dissociation of adsorbed AlBrCl into adsorbed AlBr and Cl on the Al/Sc-terminated Al3Sc(111) surface by RPBE//rev-vdW-DF2 → activation barrier from the adsorbed reactant 0.16 eV
the reaction CH3CH2CH2CH2* → CH3CH2CH2CH* + H* on Ir(111) by optB88-vdW//rev-vdW-DF2 (remark: the same calculation in rev-vdW-DF2 missed its lab check) → activation barrier from the adsorbed reactant 0.46 eV
reaction Al(dmap)Cl* → AlCl* + dmap* on Al/Ni-terminated NiAl(110), dmap: 1-dimethylamino-2-propoxide by RPBE//rev-vdW-DF2 (remark: DFT didn't follow the whole path) → activation barrier from the adsorbed reactant 1.39 eV
the reaction Ru(cymene)(chd)* → Ru(cymene)* + chd* on Ru(0001) precovered with 0.6 cymene per nm², 1.59 nm² cell, chd: 1,3-cyclohexadiene, cymene: p-cymene by optB88-vdW//rev-vdW-DF2 (remark: the same calculation in rev-vdW-DF2 missed its lab check on clean surfaces' barriers; DFT didn't follow the whole path; the saddle is mainly another motion than the bond's breaking) → activation barrier from the adsorbed reactant 3.45 eV, energy of the transition state relative to the gas-phase reactant 1.93 eV
reaction Ti(Cp)* → Ti(cyclo[CCHCHCHCH])* + H* on Al-terminated Al3Ti(110) by rev-vdW-DF2 (remark: this method missed its lab check) → activation barrier from the adsorbed reactant 1.70 eV
CH3C(CH3)NC* → CH3C(CH2)NC* + H* on Si-precovered Ni/Si-terminated NiSi(111) (13.0 Si/nm²), A = 1.16 nm² by optB88-vdW//rev-vdW-DF2 (remark: the same calculation in rev-vdW-DF2 missed its lab check on clean surfaces' barriers) → activation barrier from the adsorbed reactant 0.79 eV, energy of the transition state less that on the clean surface, both relative to the gas -0.04 eV
dissociation of adsorbed CH3F into adsorbed CH3 and an adsorbed F atom on Si-terminated MnP-type RhSi(011) (axes b < a < c) by rev-vdW-DF2 (remark: this method missed its lab check; a structure isn't fully relaxed) → activation barrier from the adsorbed reactant 0.49 eV, energy of the transition state relative to the gas-phase reactant 0.19 eV
elementary step SiClI3* + * → SiI3* + Cl* on tetragonal MoSi2(112) with Si termination by RPBE//rev-vdW-DF2 (remark: an adsorbate has partly split; the barrier may be far too high, as the path may not begin at the reactant's lowest pose; DFT didn't follow the whole path; an earlier saddle may be higher) → activation barrier from the adsorbed reactant 0.76 eV
the reaction CH3CH(CH3)OH* → CH3CH(CH2)OH* + H* on Mo(110) by RPBE//rev-vdW-DF2 → activation barrier from the adsorbed reactant 0.97 eV, energy of the transition state relative to the gas-phase reactant 0.84 eV
the reaction Ta(CH3CH(CH2)CH3)F4* → TaF4* + CH3CH(CH2)CH3* on Al-terminated Al3Ta(110) by rev-vdW-DF2 (remark: this method missed its lab check; the barrier may be too low, as DFT didn't follow the whole path) → activation barrier from the adsorbed reactant 0.50 eV
loss of one H atom from adsorbed CH3NC(CH3)NCH2 to the Ni(111) surface, leaving CH3NC(CH3)NCH* and H* by optB88-vdW//rev-vdW-DF2 (remark: the same calculation in rev-vdW-DF2 missed its lab check) → activation barrier from the adsorbed reactant 0.68 eV, energy of the transition state relative to the gas-phase reactant -1.92 eV
reaction cyclo[CH(Si)CHCHCHCH]* → (Cp)* + Si* on Si-terminated C54-TiSi2(111) by RPBE//rev-vdW-DF2 (remark: the surface itself rearranges) → activation barrier from the adsorbed reactant 0.03 eV
H2O* → OH* + H* on Rh(111) precovered with 7.0 Cl/nm², A = 1.01 nm² by rev-vdW-DF2 (remark: this method missed its lab check on clean surfaces' barriers) → activation barrier from the adsorbed reactant 1.50 eV, reverse activation barrier from the separately adsorbed products 0.51 eV, energy of the transition state relative to the gas-phase reactant 0.87 eV, energy of the transition state less that on the clean surface, both relative to the gas 0.46 eV
F atom transfer from adsorbed AlH3F to the Al-terminated RuAl(100) surface, leaving AlH3* by RPBE//rev-vdW-DF2 → activation barrier from the adsorbed reactant 0.79 eV
dissociation of adsorbed HfHNCl into adsorbed HfHN and Cl on the Hf/N-terminated HfN(100) surface by RPBE//rev-vdW-DF2 (remark: the program warned about an electronic state) → activation barrier from the adsorbed reactant 0.81 eV
dissociation of adsorbed SiCl2CH2CHCH2 into adsorbed SiClCH2CHCH2 and Cl on the Co/Si-terminated CoSi(100) surface by rev-vdW-DF2 (remark: this method missed its lab check) → activation barrier from the adsorbed reactant 0.24 eV